[r2SCAN ΔSCF on r2SCAN+rVV10 geometries] hydroxylated (0001) slab of wurtzite ZnO (bridging OH: 5.6 nm⁻²), surface O atom (bonded to H and Zn, and to Cl of the adsorbate; 0.6 Å above the adsorbate-free surface's top heavy atom) beside intact adsorbed Cl2, coverage 0.92 × 10¹⁴ cm⁻² (remark: its lab check passed, but had no case like this; the slab has an unscreened polarization field; partly dissociated, with a bond stretched by over 18%; at best metastable, as a reacted form is lower; a bond of the surface opens; less sure, as electrons probably drifted into a level that the hole pulls down): final-state contribution to the O 1s core-level shift relative to the substrate peak = 0.23 eV